Relaxed structures from a DFT study of the aqueous equilibrium [Co(H2O)6]²⁺ + C7H5O2⁻ ⇌ [Co(C7H5O2)(H2O)5]⁺ + H2O; ligand, in any protonation state: benzoate

They can include metastable forms and fragments. Learned potentials proposed many of the starting structures.

A dissolved species (7 C, 1 Co, 15 H and 7 O atoms, charge +1, quartet), relaxed in B3LYP-D4 in a continuum of water:
30
pbc="F F F"
Co -1.634 -0.52 1.355
O -0.086 -0.225 0.034
C 0.684 0.781 -0.112
C 1.669 0.73 -1.246
C 1.698 -0.371 -2.117
C 2.612 -0.412 -3.172
C 3.508 0.645 -3.364
C 3.487 1.745 -2.498
C 2.572 1.788 -1.445
O 0.662 1.796 0.635
H 0.998 -1.194 -1.965
H 2.626 -1.272 -3.846
H 4.224 0.612 -4.189
H 4.186 2.572 -2.646
H 2.553 2.644 -0.77
O -3.039 0.407 0.04
O -3.29 -0.96 2.639
O -1.254 1.327 2.319
O -2.021 -2.41 0.444
O -0.281 -1.46 2.733
H -3.152 -1.693 3.261
H -1.295 -3.053 0.485
H -0.353 -2.427 2.788
H -0.501 1.665 1.737
H -3.97 0.35 0.31
H -2.804 -2.882 0.774
H 0.653 -1.285 2.529
H -2.879 1.348 -0.137
H -3.597 -0.216 3.182
H -1.974 1.972 2.243

A dissolved species (7 C, 1 Co, 13 H and 6 O atoms, charge +1, quartet), relaxed in B3LYP-D4 in a continuum of water:
27
pbc="F F F"
Co 0.775 -1.351 1.413
O 0.05 -0.968 -0.568
C -0.145 0.252 -0.263
C -0.696 1.208 -1.262
C -0.883 2.558 -0.919
C -1.398 3.453 -1.857
C -1.732 3.007 -3.142
C -1.548 1.663 -3.488
C -1.031 0.766 -2.553
O 0.142 0.637 0.916
H -0.621 2.9 0.083
H -1.541 4.502 -1.587
H -2.136 3.71 -3.875
H -1.808 1.315 -4.49
H -0.886 -0.283 -2.817
O 1.462 -3.337 1.242
O 1.157 -1.204 3.483
O -1.189 -1.996 1.906
O 2.759 -0.725 0.968
H -1.789 -2.076 1.146
H 3.444 -0.965 1.614
H 2.124 -3.636 1.887
H 1.988 -0.767 3.731
H 0.786 -4.034 1.215
H 2.854 0.231 0.831
H -1.272 -2.83 2.395
H 1.132 -2.03 3.993

A dissolved species (7 C, 1 Co, 15 H and 7 O atoms, charge +1, quartet), relaxed in B3LYP-D4 in a continuum of water:
30
pbc="F F F"
Co 0.057 2.136 -0.425
O 0.088 0.163 0.146
C 0.094 -0.869 -0.604
C 0 -2.207 0.075
C -0.098 -2.291 1.474
C -0.19 -3.536 2.1
C -0.186 -4.708 1.335
C -0.089 -4.631 -0.059
C 0.004 -3.387 -0.686
O 0.175 -0.825 -1.861
H -0.101 -1.377 2.068
H -0.266 -3.593 3.189
H -0.258 -5.682 1.826
H -0.085 -5.544 -0.66
H 0.079 -3.324 -1.773
O -2.047 1.953 -0.819
O -0.368 2.629 1.616
O 0.35 1.701 -2.473
O 2.15 2.344 -0.055
O 0.055 4.211 -0.932
H 0.329 0.695 -2.411
H -2.601 1.824 -0.032
H -2.448 2.698 -1.296
H 0.313 3.159 2.063
H -0.492 1.847 2.178
H 1.227 1.938 -2.814
H 2.524 3.215 -0.265
H 2.438 2.149 0.851
H -0.029 4.827 -0.186
H -0.624 4.484 -1.57

A dissolved species (7 C, 1 Co, 15 H and 7 O atoms, charge +1, quartet), relaxed in B3LYP-D4 in a continuum of water:
30
pbc="F F F"
Co -1.536 -0.563 1.543
O 0.014 -0.385 0.2
C 0.393 0.725 -0.306
C 1.514 0.68 -1.303
C 2.106 -0.544 -1.657
C 3.147 -0.581 -2.586
C 3.607 0.605 -3.17
C 3.022 1.828 -2.822
C 1.981 1.866 -1.893
O -0.129 1.834 -0.006
H 1.745 -1.467 -1.2
H 3.601 -1.537 -2.856
H 4.422 0.576 -3.897
H 3.38 2.755 -3.276
H 1.523 2.818 -1.62
O -2.686 0.93 0.508
O -3.136 -0.795 2.911
O -0.703 1.109 2.627
O -2.335 -2.227 0.458
O -0.397 -1.929 2.709
H -3.572 -1.663 2.919
H -3.272 -2.151 0.211
H -0.612 -2.867 2.582
H -0.416 1.686 1.884
H -1.961 1.49 0.144
H -1.866 -2.418 -0.371
H 0.563 -1.863 2.581
H -3.188 0.606 -0.256
H -3.852 -0.145 2.82
H -1.356 1.628 3.122

A dissolved species with 12 outer waters (7 C, 1 Co, 39 H and 19 O atoms, charge +1, quartet), relaxed in B3LYP-D4 in a continuum of water:
66
pbc="F F F"
Co -0.252 -0.828 0.127
O 1.185 -0.375 -1.355
C 1.317 0.676 -2.059
C 2.597 0.848 -2.817
C 3.621 -0.107 -2.699
C 4.818 0.053 -3.399
C 5.003 1.17 -4.223
C 3.988 2.126 -4.343
C 2.791 1.968 -3.642
O 0.421 1.568 -2.138
H 3.476 -0.974 -2.053
H 5.61 -0.694 -3.302
H 5.94 1.295 -4.771
H 4.131 3 -4.984
H 2.002 2.714 -3.735
O -1.582 0.643 -0.696
O -1.715 -1.283 1.606
O 0.716 0.668 1.345
O -1.16 -2.375 -1.052
O 1.096 -2.338 0.776
H -2.568 -1.633 1.247
H -1.978 -2.045 -1.482
H 0.708 -2.821 1.541
H 0.695 1.582 0.957
H -0.978 1.07 -1.366
H -0.534 -2.629 -1.77
H 1.917 -1.922 1.126
H -2.32 0.193 -1.173
H -1.983 -0.483 2.135
H 0.427 0.771 2.285
O -3.492 -1.027 -1.657
H -4.162 -0.967 -2.354
H -3.954 -1.319 -0.834
O 0.12 0.807 4.031
H 0.554 1.53 4.508
H 0.642 -0.016 4.238
O -0.276 -3.116 3.025
H -0.72 -3.941 3.27
H -0.965 -2.523 2.638
O 0.505 3.147 0.226
H 0.487 2.781 -0.681
H -0.441 3.22 0.475
O -4.99 -0.128 2.735
H -5.363 -0.509 3.544
H -4.106 0.218 2.993
O 1.57 -1.458 4.294
H 2.197 -1.279 3.562
H 0.944 -2.122 3.926
O -2.172 2.69 0.976
H -2.098 1.957 0.314
H -2.942 3.215 0.711
O 0.922 -2.72 -2.816
H 1.26 -1.925 -2.35
H 1.523 -3.437 -2.563
O -2.434 0.896 3.046
H -2.365 1.623 2.383
H -1.592 0.919 3.555
O -4.259 -1.879 0.798
H -4.639 -1.294 1.505
H -4.645 -2.758 0.936
O 2.988 -0.74 1.934
H 2.362 -0.029 1.662
H 3.87 -0.464 1.645
O -0.538 3.689 -3.642
H -1.048 4.18 -2.98
H -0.137 2.945 -3.14

A dissolved species with 12 outer waters (7 C, 1 Co, 37 H and 18 O atoms, charge +1, quartet), relaxed in B3LYP-D4 in a continuum of water:
63
pbc="F F F"
Co 0.255 -0.109 0.611
O -0.056 0.238 -1.498
C -0.602 1.373 -1.268
C -1.121 2.193 -2.391
C -1.694 3.45 -2.138
C -2.182 4.221 -3.194
C -2.1 3.742 -4.507
C -1.53 2.489 -4.764
C -1.041 1.715 -3.71
O -0.681 1.769 -0.069
H -1.754 3.818 -1.112
H -2.626 5.199 -2.994
H -2.482 4.347 -5.333
H -1.467 2.115 -5.788
H -0.599 0.738 -3.905
O 1.334 -1.892 0.497
O 0.153 0.053 2.711
O -1.666 -1.003 0.624
O 2.087 1.022 0.633
H -2.371 -0.431 1.018
H 2.81 0.498 0.223
H 1.717 -2.209 1.361
H 0.964 0.455 3.107
H 0.848 -2.659 0.094
H 2.369 1.229 1.553
H -1.735 -1.879 1.067
H -0.031 -0.803 3.176
O -1.436 2.357 2.574
H -1.248 2.462 1.621
H -0.968 1.52 2.789
O -0.278 -2.412 3.739
H -0.797 -2.907 3.058
H -0.687 -2.605 4.596
O -1.583 -3.56 1.637
H -1.101 -3.833 0.818
H -2.384 -4.102 1.681
O 0.757 3.802 3.547
H 0.585 4.14 4.439
H -0.091 3.39 3.259
O -3.547 0.685 1.664
H -4.087 0.31 2.376
H -2.965 1.343 2.104
O 3.546 -0.868 -0.791
H 2.854 -1.441 -0.386
H 4.394 -1.31 -0.632
O 2.179 -0.121 -3.11
H 1.356 0.093 -2.617
H 2.792 -0.413 -2.401
O 1.129 -2.237 -4.48
H 1.608 -1.502 -4.017
H 1.707 -3.01 -4.397
O -0.151 -3.821 -0.654
H 0.268 -4.609 -1.031
H -0.48 -3.276 -1.426
O 2.299 1.576 3.314
H 3.012 1.494 3.964
H 1.836 2.435 3.497
O -0.937 -2.178 -2.625
H -0.743 -1.297 -2.239
H -0.254 -2.276 -3.331
O 2.293 -2.746 2.852
H 2.879 -2.091 3.261
H 1.441 -2.672 3.341
